Q: What does r2SCAN+rVV10 give for P42/mnm MgF2(110) on I4/mmm KrF2(101)?
A: The work of interfacial separation is 0.405 J/m², the minimum interfacial distance is 2.06 angstrom and the interface dipole barrier is 1.50 eV.

Task: estimate the r2SCAN+rVV10 result for fcc Au(111)/tetragonal Ta₂B(101), lattice match 2.
Answer: work of interfacial separation 3.55 J/m², minimum interfacial distance 2.26 angstrom and work function difference (Au minus Ta₂B) 1.64 eV

Task: estimate the r2SCAN+rVV10 result for cubic SrO(100)/tetragonal ZrO₂(001), lattice match 2.
Answer: work of interfacial separation 0.850 J/m², minimum interfacial distance 1.97 angstrom and interface dipole barrier -1.80 eV

Q: What does r2SCAN+rVV10 give for rock-salt KF(100)/spinel MgSc₂S₄(110), lattice match 2?
A: The work of interfacial separation is 0.557 J/m², the minimum interfacial distance is 2.01 angstrom and the interface dipole barrier is -1.57 eV.